Calculated properties

Al₂AuCuTe₄ (I4̄, tetragonal)
functional: r2SCAN+rVV10
second-order elastic constant C11: 78.8 GPa
second-order elastic constant C12: 47.9 GPa
second-order elastic constant C13: 49.4 GPa
second-order elastic constant C33: 77.9 GPa
second-order elastic constant C44: 31.3 GPa
second-order elastic constant C66: 32.0 GPa